- In2PtCoLa6 in P-1, no. 2: DFT (r2SCAN) abs(C_Q) for In 68.1 MHz, highest zero-field quadrupole resonance frequency of the In nuclei 11.1 MHz
- Sr3RuC3N3 in P63/m, no. 176: DFT (r2SCAN) abs(C_Q) for N 1.82 MHz, highest zero-field quadrupole resonance frequency of the N nuclei 1.38 MHz